Calculated properties

| compound | space group | system | method | energy of substitution [eV] |
|---|---|---|---|---|
| TaCoGe | F-43m | Ru_{Co}, 1 of 8 replaced | BEEF-vdW | 1.27 |
| Ti5Se4 | I4/m | Cl substituting for Se, 1 in 12 | PBEsol | 0.64 |